DFT results

With transition-state theory on rev-vdW-DF2//r²SCAN+rVV10, we obtain for 1,3-diisopropylimidazol-2-ylidene adsorbed on amorphous SiO<sub>2</sub> film surface with an areal OH density of 4.1/nm² (1.45 nm² surface unit cell) (remark: not checked against measurements; one patch of a glass that a learned potential made; the slab has a lower form) an Arrhenius activation energy E<sub>a</sub>,des for desorption of the intact molecule, T = 250 °C of 1.46 eV, a log10 of the first-order rate constant for molecular desorption in s⁻¹ at 150 °C of 0.9, a log10 of the first-order rate constant for molecular desorption in s⁻¹ at 250 °C of 4.2, a log10 of the first-order rate constant for molecular desorption in s⁻¹ at 350 °C of 6.5 and a log10 of the first-order rate constant for molecular desorption in s⁻¹ at 450 °C of 8.1.
Calculations on bis(ethylcyclopentadienyl)ruthenium adsorbed on a full inhibitor layer of pyrrole (bound by pyrrole → C4H4N* + ½ H2; 4.0 per nm²) on clean copper (111) surface (1.48 nm² surface unit cell) with transition-state theory on r²SCAN+rVV10 (remark: not checked against measurements; with estimated vibrations) yield an Arrhenius activation energy E<sub>a</sub>,des for desorption of the intact molecule, T = 250 °C of 0.90 eV, a log10 of the frequency factor for molecular desorption in s⁻¹ at 250 °C of 18.2, a log10 of the first-order rate constant for molecular desorption in s⁻¹ at 150 °C of 7.5, a log10 of the first-order rate constant for molecular desorption in s⁻¹ at 250 °C of 9.6 and a log10 of the first-order rate constant for molecular desorption in s⁻¹ at 350 °C of 11.0.
Calculations on HfCl4 adsorbed on a full inhibitor layer of butanal (bound by butanal → C4H8O*; 0.9 per nm²) on amorphous Si<sub>3</sub>N<sub>4</sub> with 4.3×10¹⁴ cm⁻² NH<sub>2</sub> and 4.3×10¹⁴ cm⁻² NH (1.16 nm² surface unit cell) with transition-state theory on ωB97M-V//r²SCAN+rVV10 (remark: not checked against measurements; one patch of a glass that a learned potential made; the slab has a lower form; with estimated vibrations) yield an Arrhenius activation energy E<sub>a</sub>,des for desorption of the intact molecule, T = 250 °C of 2.06 eV, a log10 of the first-order rate constant for molecular desorption in s⁻¹ at 150 °C of -5.7, a log10 of the first-order rate constant for molecular desorption in s⁻¹ at 250 °C of -1.0 and a log10 of the first-order rate constant for molecular desorption in s⁻¹ at 350 °C of 2.2.
Calculations on isopropanol adsorbed on amorphous Al<sub>2</sub>O<sub>3</sub> film surface with an areal OH density of 7.2/nm² (1.11 nm² surface unit cell) with transition-state theory on optB88-vdW//r²SCAN+rVV10 (remark: not checked against measurements; one patch of a glass that a learned potential made; the slab has a lower form) yield an Arrhenius activation energy E<sub>a</sub>,des for desorption of the intact molecule, T = 250 °C of 1.13 eV, a log10 of the first-order rate constant for molecular desorption in s⁻¹ at 150 °C of 3.7, a log10 of the first-order rate constant for molecular desorption in s⁻¹ at 250 °C of 6.3, a log10 of the first-order rate constant for molecular desorption in s⁻¹ at 350 °C of 8.0 and a log10 of the first-order rate constant for molecular desorption in s⁻¹ at 450 °C of 9.3.
Calculations on RuO4 adsorbed on a full inhibitor layer of isopropanol (bound by iPrOH → C3H7O* + ½ H2; 3.8 per nm²), less one molecule per cell, on clean ruthenium (0001) surface (1.57 nm² surface unit cell) with transition-state theory on optB88-vdW//r²SCAN+rVV10 (remark: not checked against measurements; with estimated vibrations) yield an Arrhenius activation energy E<sub>a</sub>,des for desorption of the intact molecule, T = 250 °C of 4.23 eV, a log10 of the first-order rate constant for molecular desorption in s⁻¹ at 150 °C of -32.7, a log10 of the first-order rate constant for molecular desorption in s⁻¹ at 250 °C of -23.1 and a log10 of the first-order rate constant for molecular desorption in s⁻¹ at 350 °C of -16.5.
With transition-state theory on r²SCAN+rVV10, we obtain for HfCl4 adsorbed on a full inhibitor layer of butyl(dimethylamino)dimethylsilane (bound by SiMe2(nBu)(NMe2) → SiC8H20N* + ½ H2; 2.0 per nm²), less one molecule per cell, on bare W(110) (1.48 nm² cell) (remark: not checked against measurements; it binds more strongly between the inhibitors; with estimated vibrations) an Arrhenius activation energy E<sub>a</sub>,des for desorption of the intact molecule, T = 250 °C of 0.48 eV, a log10 of the frequency factor for molecular desorption in s⁻¹ at 250 °C of 16.5, a log10 of the first-order rate constant for molecular desorption in s⁻¹ at 150 °C of 10.8, a log10 of the first-order rate constant for molecular desorption in s⁻¹ at 250 °C of 11.9 and a log10 of the first-order rate constant for molecular desorption in s⁻¹ at 350 °C of 12.6.
With transition-state theory on optB88-vdW//r²SCAN+rVV10, we obtain for trichloro(propyl)silane adsorbed on clean molybdenum (110) surface (1.12 nm² surface unit cell) (remark: not checked against measurements) an Arrhenius activation energy E<sub>a</sub>,des for desorption of the intact molecule, T = 250 °C of 0.90 eV, a log10 of the first-order rate constant for molecular desorption in s⁻¹ at 150 °C of 6.9, a log10 of the first-order rate constant for molecular desorption in s⁻¹ at 250 °C of 8.9, a log10 of the first-order rate constant for molecular desorption in s⁻¹ at 350 °C of 10.3 and a log10 of the first-order rate constant for molecular desorption in s⁻¹ at 450 °C of 11.3.
With transition-state theory on optB88-vdW//r²SCAN+rVV10, we obtain for (cyclopentadienyl)tris(dimethylamido)hafnium adsorbed on a full inhibitor layer of hexanethiol (bound by HexSH + OH* → C6H13S* + H2O; 4.2 per nm²), less one molecule per cell, on amorphous HfO<sub>2</sub> film surface with an areal OH density of 6.7/nm² (1.19 nm² surface unit cell) (remark: not checked against measurements; one patch of a glass that a learned potential made; the reference layer relaxed to a lower form; with estimated vibrations) an Arrhenius activation energy E<sub>a</sub>,des for desorption of the intact molecule, T = 250 °C of 1.15 eV, a log10 of the first-order rate constant for molecular desorption in s⁻¹ at 150 °C of 5.4, a log10 of the first-order rate constant for molecular desorption in s⁻¹ at 250 °C of 8.1 and a log10 of the first-order rate constant for molecular desorption in s⁻¹ at 350 °C of 9.8.
With transition-state theory on optB88-vdW//r²SCAN+rVV10, we obtain for MoOCl4 adsorbed on a full inhibitor layer of ethanol (bound by EtOH → C2H5O* + ½ H2; 6.7 per nm²) on clean TiN (100) facet (1.78 nm² surface unit cell) (remark: not checked against measurements; each molecule is taken to wait as the bound ion; the adsorbed precursor is ionized, so this holds only at about one per cell; with estimated vibrations) an Arrhenius activation energy E<sub>a</sub>,des for desorption of the intact molecule, T = 400 °C of 1.54 eV, a log10 of the first-order rate constant for molecular desorption in s⁻¹ at 250 °C of 1.7, a log10 of the first-order rate constant for molecular desorption in s⁻¹ at 400 °C of 5.1 and a log10 of the first-order rate constant for molecular desorption in s⁻¹ at 550 °C of 7.2.